Computed values

Crystal & Symmetry & System & Theory & Result \\
\hline
YTiWO5N & Pna21, no. 33 & (001) slab & r2SCAN meta-GGA & surface energy 1.27 J/m2 \\
Sr2Pr3As4Br & P63/mmc, no. 194 & - & r2SCAN+rVV10 & shear modulus 32 GPa; Young's modulus 80 GPa \\